Calculated properties

[TiF(OH)(H<sub>2</sub>O)<sub>4</sub>]²⁺ + e⁻ ⇌ [TiF(OH)(H<sub>2</sub>O)<sub>4</sub>]⁺ couple (aq)
functional: PBE0-D3(BJ)/SMD//B3LYP-D4 with 12 explicit outer waters
remark: the method's mean absolute error on like measurements is 0.19 V; a structure keeps a stray imaginary mode
standard redox potential (vs. SHE): 0.11 V

one-electron reduction of aqueous [VOF<sub>2</sub>(H<sub>2</sub>O)<sub>3</sub>] to [VF<sub>2</sub>(OH)<sub>2</sub>(H<sub>2</sub>O)<sub>2</sub>]⁻
functional: ωB97M-V/SMD//B3LYP-D4 with no outer waters and a literature proton hydration energy
remark: this method missed its lab check; the method's mean absolute error on like measurements is 0.49 V
standard redox potential (vs. SHE): -0.01 V